Within GGA-PBE, tetragonal TaNbN2 [P4/mmm] is found to have a minimum optical phonon frequency ω_min at the Γ point (imaginary modes negative) of -301.0 1/cm. Within PET-MAD-S 1.6 (machine-learned potential), tetragonal AuScSe2 [I41/amd] is found to have a minimum optical phonon frequency ω_min at the Γ point (imaginary modes negative) of -45.83 1/cm. Within MACE-MPA-0+D3(BJ) (machine-learned potential), trigonal InGaPSb [P3m1] ((0001)-plane biaxial strain: -1.2%) is found to have a minimum optical phonon frequency ω_min at the Γ point (imaginary modes negative) of 51.04 1/cm. A sheet of InTe (on the lattice of InSe) was studied in GGA-PBE, where its minimum optical phonon frequency ω_min at the Γ point (imaginary modes negative) equals 31.11 1/cm. rhombohedral Li4NiHg2Sn [R3m] was studied in PET-OMat-S (machine-learned potential), where its minimum optical phonon frequency ω_min at the Γ point (imaginary modes negative) equals 44.96 1/cm. hexagonal MoN [P63/mmc] ((0001)-plane biaxial strain: -0.8%) was studied in GGA-PBEsol, where its minimum optical phonon frequency ω_min at the Γ point (imaginary modes negative) equals 117.7 1/cm. Within SevenNet-l3i5 (machine-learned potential), monoclinic HfMoN2 [C2/m] is found to have a minimum optical phonon frequency ω_min at the Γ point (imaginary modes negative) of -209.6 1/cm. rutile SnO2 [P42/mnm] (+3% biaxial strain in the (001) plane) was studied in GGA-PBEsol, where its minimum optical phonon frequency ω_min at the Γ point (imaginary modes negative) equals 125.4 1/cm. Within PBE+D3(BJ), ZrTiS2Se2 [P3m1] (-1% biaxial strain in the (0001) plane) is found to have a minimum optical phonon frequency ω_min at the Γ point (imaginary modes negative) of 36.72 1/cm. monoclinic In2Ga2SbAs3 [Pm] was studied in PET-OMat-S (machine-learned potential), where its minimum optical phonon frequency ω_min at the Γ point (imaginary modes negative) equals 39.08 1/cm. cubic SnSiO4 [F-43m] was studied in rigid-ion Morse (force field), where its minimum optical phonon frequency ω_min at the Γ point (imaginary modes negative) equals 76.59 1/cm. Within PET-OMAD-S (machine-learned potential), rhombohedral Hf2Nb3N5 [R-3m] is found to have a minimum optical phonon frequency ω_min at the Γ point (imaginary modes negative) of 84.71 1/cm.